DFT results

| Crystal | Case | Functional | Remark | Quadrupole coupling C_Q of ¹⁷O [MHz] | Field-gradient asymmetry η |
|---|---|---|---|---|---|
| non-crystalline Ga-Zn oxide of metal composition Ga:Zn = 1:5 | O atom (bonded to 1 Ga and 2 Zn; 2.65 Å from the defect) at an O vacancy holding one H (charge +1; as H on metal; the missing O was bonded to 1 Ga and 3 Zn; nearest metals Zn at 1.7 Å, Zn at 2.1 Å, Zn at 2.2 Å, Ga at 3.0 Å and Zn at 3.4 Å) | r2SCAN meta-GGA | such values missed their lab check; a learned potential made the glass | 4.46 | 0.81 |
| non-crystalline Ga-Zn oxide of metal composition Ga:Zn = 2:1 | O atom (bonded to 2 Ga and 1 Zn; 3.83 Å from the defect) at interstitial H (charge -1; as a hydroxyl; nearest metals Ga at 2.4 Å, Ga at 2.6 Å, Ga at 2.9 Å, Zn at 3.0 Å and Ga at 3.1 Å) | r2SCAN meta-GGA | such values missed their lab check; a learned potential made the glass; metals trap two of the electrons | 5.55 | 0.60 |